DFT results

amorphous oxide of Ga and Zn in the atomic ratio 1:2, Ga atom (bonded to 4 O; 3.39 Å from the defect) at interstitial H (charge -1; as H on metal; nearest metals Zn at 1.7 Å, Ga at 1.8 Å, Ga at 2.7 Å, Zn at 2.8 Å and Zn at 3.0 Å) by HSE06 on r2SCAN geometries (remark: such values missed their lab check; a learned potential made the glass; usually not the lowest form at this charge; includes a lasting rearrangement of the glass) => quadrupole coupling C_Q of ⁷¹Ga -13.6 MHz
amorphous In-Ga oxide (In:Ga = 1:5), Ga atom (bonded to 4 O; 3.42 Å from the defect) at an O vacancy (charge 0; the missing O was bonded to 3 Ga; nearest metals Ga at 1.5 Å, Ga at 1.6 Å, Ga at 2.1 Å, Ga at 3.3 Å and Ga at 3.4 Å) by HSE06 on r2SCAN geometries (remark: such values missed their lab check; a learned potential made the glass) => quadrupole coupling C_Q of ⁷¹Ga -20.8 MHz